| formula | case | functional | remark | E_kin,n of the outgoing fragment at 14.07 fs [eV] | E_kin,n of the outgoing fragment at 26.33 fs [eV] | E_kin,n of the outgoing fragment at 42.69 fs [eV] | E_kin,n of the outgoing fragment at 63.1 fs [eV] | E_kin,n of the outgoing fragment at 87.46 fs [eV] | E_kin,n of the outgoing fragment at 115.94 fs [eV] |
|---|---|---|---|---|---|---|---|---|---|
| initially bare amorphous HfO2, then modified (O replaced by 2 F: 2.5 per nm²) | recoil ejection of HfF from the surface, kick along the outward normal to the group HfF as a whole with ligands that it shared with its neighbours, which has 3 Hf-O, 3 Hf-F and 1 F-Hf bonds to the surface and whose Hf lies 2.83 Å below the highest atom, 1.19 nm² cell at 0 K, one trajectory after a recoil of 17.96 eV, the departing fragment being the kicked atoms with any ligands that hung on them, less any that have broken away | r²SCAN molecular dynamics | may be off, as the trajectory didn't conserve energy well; a learned potential made the glass | 14.93 | 11.26 | 7.79 | 5.41 | 3.99 | 2.20 |